At the r2SCAN ΔSCF level, an In atom (with a share of the trapped electrons; neighbours O at 2.11, 2.21, 2.30 and 2.38 Å; nearest metal Zn at 2.86 Å; 1.42 Å from the defect) at an O vacancy holding one H (charge -1; as H on metal; the missing O was bonded to 1 In and 3 Zn; nearest metals In at 1.4 Å, Zn at 1.8 Å, Zn at 2.1 Å, Zn at 2.7 Å and Zn at 3.3 Å) in amorphous In-Zn-O with In:Zn = 1:3 (remark: not checked against measurements; a learned potential made the glass; it may ionize in a larger cell; metals trap two of the electrons, and in HSE06 such forms are almost never as stable as charge +1; without the cell's charged background, about 0.2 eV higher per unit of positive charge) shows a ΔBE(In 3d) relative to the In mean in the defect-free film of -0.54 eV. At the r2SCAN-D4/SMD//B3LYP-D4 level, the wet-etch step in which aqueous OH⁻ breaks the Si-N bond of the SiCN cluster model Si(NH<sub>2</sub>)<sub>3</sub>-N(CH<sub>3</sub>)SiH<sub>3</sub> (3 further explicit waters, etchant at 1 mol/L, an alternative to the lowest path found, associative path) (remark: this method missed its lab check; ωB97M-V's Si-N barriers are far below those from measured etch rates) shows an activation free energy at 25 °C (largest rise from the reactants or any earlier minimum) of 61.3 kJ/mol. At the r2SCAN-D4//ωB97X-D3(BJ) level, the gas-phase ion-pair formation e⁻ + GeMe3(NMe2) → GeMe2(NMe2)⁺ + CH3⁻ + e⁻ (remark: not checked against measurements) shows a thermochemical threshold at 0 K of 8.88 eV. At the rev-vdW-DF2 level, the reaction CH3C(O)CHO* → CH3C(O)CO* + H* on Cu(111) (remark: not checked against measurements) shows an energy change of the surface reaction, each species adsorbed on its own of 0.52 eV. According to rev-vdW-DF2, H-covered Rh(211) surface (atomic H adlayer) (1.07 nm² cell) (remark: lies above a mixture of thinner and denser layers in rev-vdW-DF2) has a mean formation energy per adsorbate at 15.0 per nm², against H<sub>2</sub>(g) of -0.46 eV. At the optB88-vdW//rev-vdW-DF2 level, CH<sub>2</sub>CHC adsorbed on the Mo (110) facet (remark: the same calculation in rev-vdW-DF2 missed its lab check) shows an E<sub>f</sub> (vs. CH<sub>4</sub>(g), H<sub>2</sub>(g)) of 1.97 eV. According to r2SCAN+rVV10, the removal of one surface atom as PtI3(g) on platinum (111) surface, bare before adsorption, with 11.2 × 10¹⁴ I atoms/cm² adsorbed (0.80 nm² cell) (remark: not checked against measurements; a rebuilt layer, which a real surface needn't reach; an upper bound) has an energy cost of removal at the easiest site found, with any ligands abstracted from the surface of 2.72 eV. According to scalar-relativistic r2SCAN, an isolated pair of neutral B and Na atoms (lowest electronic state found, positive if the Na end is positive) has a dipole moment at a separation of 0.05 Å of -0.41 D, a dipole moment at a separation of 0.07 Å of -0.78 D, a dipole moment at a separation of 0.1 Å of -1.35 D, a dipole moment at a separation of 0.125 Å of -1.75 D, a dipole moment at a separation of 0.15 Å of -2.07 D and a dipole moment at a separation of 0.2 Å of -2.50 D. According to PBE0-D3(BJ)//ωB97X-D3(BJ), the gas-phase dissociative ionization e⁻ + AsOI2 → AsOI + I⁺ + 2 e⁻ (remark: not checked against measurements) has a thermochemical threshold at 0 K of 11.01 eV. According to r2SCAN+rVV10, the reaction Si-C + H2O → Si-OH + H-C of one molecule with one Si-C bond in amorphous Si-O-C network in which 9% of the atoms are C and none are H (model stoichiometry Si<sub>42</sub>C<sub>10</sub>O<sub>64</sub>) (at one 2.05 Å bond picked for a low transition state, with the attacked Si bonded to 2 O and 2 C, and the leaving C to 4 Si at angles of 100°, 101° and 113° to the bond) (remark: the glass is a bond-switching model) has a ΔE<sub>ZPE</sub> (free gas + empty glass → pre-reactive complex) of 0.07 eV, a zero-point energy correction to the transition-state energy relative to the free gas and the empty glass of 0.10 eV and a zero-point energy correction to the reaction energy (relative to the free gas and the empty glass) of 0.15 eV. At the ωB97X-D3(BJ) level, gaseous Sn(hmds)2⁻ (doublet, anion of: bis(bis(trimethylsilyl)amido)tin) shows a Hirshfeld charge on Sn of 0.10 e, a Hirshfeld charge on each bis(trimethylsilyl)amido ligand of -0.55 e, a Hirshfeld spin population ρ<sub>spin</sub>(Sn) of 0.70 and a Hirshfeld spin population on each bis(trimethylsilyl)amido ligand of 0.16. According to r2SCAN+rVV10, the removal of one surface atom as SiF4(g) on Si(110):H, one H on each top Si atom, after substituting F for 4.8 H per nm² (1.25 nm² cell) (remark: not checked against measurements; an upper bound) has an energy cost of removal at the easiest site found, with any ligands abstracted from the surface of 4.28 eV. According to r2SCAN+rVV10//rev-vdW-DF2, the dissociation of adsorbed CH<sub>2</sub>OH into adsorbed CHOH and H on the Si/Ti-terminated Ti<sub>5</sub>Si<sub>3</sub>(0001) surface (remark: the same calculation in rev-vdW-DF2 missed its lab check; run without spin, with rev-vdW-DF2's change with spin added; the program warned about an electronic state; the barrier may be too low, as DFT didn't follow the whole path) has an activation energy from the adsorbed reactant of 1.11 eV. According to DFT-r2SCAN, H_i in a-In-Ga-Zn-O (In:Ga:Zn = 1:4:1) (charge +1, as a hydroxyl whose O is bonded to Ga at 2.08 Å, In at 2.18 Å, In at 2.38 Å, with the next O 1.92 Å from H) (remark: a learned potential made the glass; this method's wavenumbers just missed their lab check) has an O-H stretching frequency in the harmonic approximation of 3301 1/cm, an O-H bond length of 0.989 Å and a Q<sub>B</sub>(H) of 0.61 e. According to rev-vdW-DF2, the reaction Co(iPr-amd)* → Co* + iPr-amd* on Al/Co-terminated CoAl(110) (iPr-amd: N,N'-diisopropylacetamidinate) has a d(Co–N) at the transition state for the bond being cleaved of 2.45 Å, an absolute value of the transition-state imaginary frequency, frozen slab of 48 1/cm, a net Bader charge of the adsorbate at the transition state of -0.93 e and an E<sub>ZPE</sub>(TS) − E<sub>ZPE</sub>(IS) of 0.01 eV. According to TASK, interstitial oxygen near the interface between amorphous HfO<sub>2</sub> and the underlying amorphous In<sub>3</sub>GaZn<sub>2</sub>O<sub>8</sub> (5.8 Å into the amorphous In3GaZn2O8 from interface 2, bonded to 1 O at charge +2, bonded to 1 Ga + 2 In + 1 Zn at charge -2) (remark: one site in one model; the glass itself may hold the carrier; includes a wider rearrangement of the stack; the defect moves or rebonds away from this site; not converged with the cell's size; the same calculation in HSE06 missed its lab check) has a +2/0 trap level above the valence band edge of amorphous In<sub>3</sub>GaZn<sub>2</sub>O<sub>8</sub> of 0.15 eV. At the LC-ωPBE-D3(BJ)/SMD//B3LYP-D4 with no outer waters level, the aqueous conversion of [Co(NO3)2(H2O)3] (distorted pentagonal bipyramidal, quartet, ligand bound by 4 O) to [Co(NO3)2(H2O)3] (octahedral, quartet, ligand bound by 3 O) (ligand, in any protonation state: nitrate) (remark: not checked against measurements) shows a change in standard Gibbs free energy at 25 °C of 1.1 kJ/mol. At the RPBE//r2SCAN+rVV10 level, the reaction N-H* + BCl3 → N-BCl2* + HCl (first ligand exchange) on β-Si<sub>3</sub>N<sub>4</sub> (0001) surface with NH<sub>2</sub> and NH densities of 6.0 and 6.0 nm⁻², respectively (1.50 nm² cell) (remark: not checked against measurements) shows an adsorption energy before reaction (negative if bound) of -0.58 eV, an E(separated products) − E(separated reactants) of -0.34 eV, an E<sub>rxn</sub> with the gaseous product still adsorbed, relative to the separated reactants of -0.07 eV and an energy of desorption of the gaseous product of -0.28 eV. According to PBE0-D3(BJ)//ωB97X-D3(BJ), the gas-phase dissociative electron attachment e⁻ + ZrCl3(NH2) → ZrCl3 + NH2⁻ (remark: not checked against measurements) has a thermochemical threshold at 0 K of 3.62 eV. At the DFT-r2SCAN level, a freestanding nanowire (growth direction [110], diameter 1 nm) of cubic cobalt monosilicide (space group P2<sub>1</sub>3) (46 atoms per repeat, as Co23Si23) (remark: magnetic here, unlike the bulk, perhaps spuriously) shows a mean change in bond length after relaxation, relative to the as-cut structure of -0.8 % and a maximum transverse internuclear separation d<sub>max</sub> in the wire of 9.6 Å. According to DFT (LDA), monoclinic (P21/c) Hf0.5Zr0.5O2 with Gd on 3.12% of the cation sites and F on 1.56% of the anion sites (stress-free, one quasi-random Zr16Hf15GdO63F cell) has a mean static k value at fixed strain of 18.3, a lowest principal static κ at fixed strain of 15.0, a median principal value of the static relative permittivity tensor, constant strain of 19.1 and a maximum principal value of the clamped static dielectric tensor (constant strain) of 20.9. According to optB86b-vdW, rhombohedral-stacked bilayer BN (Ab Bc from bottom to top) (at -1% biaxial strain, sites lettered from the bottom, anions in capitals) (remark: not checked against measurements; sensitive to the choice of valence shells) has an interlayer distance between facing atomic planes of 3.265 Å. According to r2SCAN on r2SCAN+rVV10 geometries, one Kr atom in organosilicate glass (SiCOH) with CH2 as a quarter of its bridges (modelled as Si32C16O48H32) (at one cell's bottleneck, in a ring of 11 Si, 3 C and 8 O atoms, centred 0.95 Å from the nearest atom of the undisturbed glass, closest contact Kr to H 2.43 Å) (remark: not checked against measurements; the glass is a bond-switching model) has an activation energy for permeation, from the gas phase to the top of the easiest path through the glass of 1.86 eV and an overall diffusion barrier along the optimal minimum-energy path (MEP) through the glass, referenced to the lowest-energy site of 1.96 eV. At the ωB97M-V/SMD//B3LYP-D4 level, Si-O bond cleavage in SiF<sub>3</sub>-OB(OH)<sub>2</sub> (a borosilicate glass cluster model) by F⁻ in aqueous solution (3 further explicit waters, etchant at 1 mol/L, associative path) (remark: this method missed its lab check; no saddle was found, so a constrained structure stands in for it) shows an electronic energy of the first transition state (Si-F bond formation) relative to the separated reactants of -44.2 kJ/mol.